- Hf1 Na3 O5 Tb1 (space group C2/c, #15): DFT-r2SCAN (remark: 4f moments left out) net magnetic moment 0.00 μB per atom
- Mg1 Nb2 Ti1 (space group P4/nmm, #129): DFT-r2SCAN (remark: the magnetic order is undecided) net magnetic moment 0.02 μB per atom
- Sb1 Sc2 Te5 (space group P-3m1, #164): r²SCAN+rVV10 net magnetic moment 0.00 μB per atom
- F6 Hg2 Mn1 (space group P-1, #2): r²SCAN+U+rVV10 net magnetic moment 0.00 μB per atom
- AgFe2F8 (space group Pmna): r²SCAN+U net magnetic moment 0.00 μB per atom
- Co3 In6 Ni1 (space group Cm, #8): DFT-r2SCAN net magnetic moment 0.00 μB per atom
- F1 N1 O4 Zr3 (space group Amm2, #38): DFT-r2SCAN net magnetic moment 0.00 μB per atom
- Cu2 S3 Y2 (space group R-3m, #166): DFT-r2SCAN net magnetic moment 0.00 μB per atom
- Al3 N5 Sr3 (space group P-1, #2): DFT-HSE06 net magnetic moment 0.00 μB per atom
- Cr3 Ni3 Pd1 (space group Pbcm, #57): DFT-r2SCAN net magnetic moment 0.00 μB per atom
- Cu2 Ge1 S6 Sb2 (space group P-42c, #112): optB86b-vdW net magnetic moment 0.00 μB per atom
- MgMn2F6 (space group P42/mnm): r²SCAN+U net magnetic moment 0.00 μB per atom